SrCa₄MgS₆ in C2/m, no. 12; DSH; strong-absorption onset (α = 10 μm⁻¹): 5.119 eV; R(589 nm): 12.96 %; refractive index at a wavelength of 589 nm: 2.125; extinction coefficient at 589 nm: 0.000; refractive index at a wavelength of 193 nm: 2.667; extinction coefficient at 193 nm: 0.971